First-principles data

Crystal, System, Functional, Result
gaseous Hf(NMe2)3(OtBu), -, PBE0-D3(BJ), d_Hf-N (central atom-ligand bond) 2.034 angstrom; d_Hf-O (central atom-ligand bond) 1.927 angstrom; intrinsic atomic orbital charge on the central Hf 1.41 e; Bader partial charge on the Hf centre 2.50 e
first intermediate in the aqueous cleavage of the Hf-N bond of Hf(NH2)3-NHHf(NH2)3 (a cluster model of a nitrogen-rich nitride of Hf) by H2O2 (keeping its O-O bond), "3 further explicit waters, etchant at 1 mol/L, a path on which the metal first binds the new group; at this point: with the bond whole and a new group other than water on the metal", B3LYP-D4/C-PCM, distance between the central Hf and the leaving N 2.295 angstrom